DFT results

crystal & system & functional & remark & result \\
\hline
pristine NiAl(110) & surface Ni atom (bonded to 6 Al and 4 Ni, and to Si of the adsorbate; 0.1 Å below the adsorbate-free surface's top heavy atom) beside intact adsorbed SiH3, coverage 1.08 per nm² & r2SCAN ΔSCF on r2SCAN+rVV10 geometries & its lab check passed, but had no case like this & Ni 2p3/2 XPS peak position on a Fermi-referenced binding-energy scale calibrated with one measured line 853.14 eV; Ni 2p3/2 core-level shift with respect to the substrate line 0.26 eV; Ni 2p3/2 XPS shift due to initial-state effects, measured from the substrate's own peak 0.23 eV; Ni 2p3/2 XPS shift due to final-state effects, measured from the substrate's own peak 0.03 eV \\
clean NiSi(010) surface (indexed in Pnma with b as the shortest axis) & surface Ni atom (bonded to 4 Si, and to Cl of the adsorbate; 0.2 Å above the adsorbate-free surface's top heavy atom) beside reacted SiH2Cl2 (split into ClH2Si (on Ni and Si) and Cl (on Si)), coverage 0.89 per nm² & RPBE ΔSCF on r2SCAN+rVV10 geometries & its lab check passed, but had no case like this; the thin slab distorts; the surface is metastable, as it has a lower form; its calibration, in a metal, may not carry over; other products may be lower & Ni 2p3/2 XPS peak position on a Fermi-referenced binding-energy scale calibrated with one measured line 852.77 eV \\